Simulation summary

Within r²SCAN, Ca5As3 (#193) is found to have a lattice constant a of 8.507 Å and a lattice constant c of 6.789 Å. In the lab, Ca5As3 (P63/mcm) shows a = 8.43, c = 6.75 Å (Mn5Si3 type, X-ray diffraction).
Within r²SCAN, H substituting for O (site 3 of 4) in SrLaTi2O6 (Pmn21) (1 in 24) is found to have a lattice constant a of 7.855 Å, a lattice constant b of 5.540 Å, a lattice constant c of 5.555 Å, a mean distance from the doped site to its 2 nearest neighbours of 2.028 Å and a change in volume per atom of 0.220 %.